Simulation summary

## clean (010) face of orthorhombic NiSi (Pnma, shortest axis b), surface Si atom (bonded to 4 Ni and Si, and to Zr of the adsorbate; 0.2 Å above the adsorbate-free surface's top heavy atom) beside intact adsorbed ZrCp(NMe2)3, adsorbate coverage of 0.44 per nm²
r2SCAN+rVV10 results
remark: the thin slab distorts; the surface is metastable, as it has a lower form; partly dissociated, with a bond stretched by over 18%
min. Si-Ni bond distance: 2.31 Å
longest Si-Ni bond distance: 2.52 Å
Si-Si bond distance: 2.54 Å
surface–adsorbate Si–Zr bond length: 3.05 Å